Within r2SCAN meta-GGA, Sc2PdAg in P4/mmm is found to have an E_form of -0.60 eV atom⁻¹. RhAgAuZn3 in I4/mmm was studied in AM05 (remark: doubtful: it includes the strain energy of another functional's geometry), where its E_form equals -0.30 eV atom⁻¹. A film with its surfaces parallel to the (11-20) planes of Rb2YScS4 (approximately 8 Å thick, with K on the outermost Rb sites) was studied in DFT-LDA, where its EA equals 2.80 eV. In4GaAlN3As3 in Cm was studied in HSE06 hybrid DFT, where its theoretical bandgap energy equals 0.00 eV.